First-principles data

At the Boltzmann equation in the hybrid HSE06 level, rhombohedral AlCr4 (R-3m) (temperature: 300) (remark: relaxed again to a volume 8% larger than its try's) shows an average phonon linewidth-to-frequency ratio at 300 K from the Boltzmann transport equation with HSE06 of 0.20 % and a relative coherence contribution to the lattice thermal conductivity at 300 K (BTE, HSE06) of 0.00 %.

According to Boltzmann equation in r2SCAN+U, TiLuO3 perovskite has a relative contribution of phonon coherences to the lattice thermal conductivity at 300 K (BTE, r2SCAN+U) of 11.09 % and a mean relative phonon linewidth at 300 K (r2SCAN+U) of 2.5 %.

At the the Boltzmann equation for a metal (on r2SCAN's electron-phonon coupling, with PBEsol's spin-orbit correction) level, tetragonal MoTaN (P4/nmm) (spin-orbit: if heavy) shows an intrinsic (phonon-limited) resistivity ρ_e-ph at T = 300 K (r²SCAN plus SOC correction, if any) of 12.76 uOhm cm, a minimum eigenvalue of the electron-phonon resistivity tensor ρ_e-ph at 300 K of 9.06 uOhm cm, an electrical resistivity anisotropy ratio (max/min) of 7.75, a r2SCAN electron mean free path at 300 K, including any spin-orbit correction of 15.7 nm, an electron Drude lifetime τ_D at T = 300 K from r2SCAN, with spin–orbit correction if any of 13.2 fs and a ρ(300 K) for 8 nm × 8 nm wire (r2SCAN, SOC-corrected where applicable) of 24.7 uOhm cm.

At the HSE06 level, rhombohedral InSc3Te6 (R3) shows a calculated minimum direct band gap of 1.41 eV.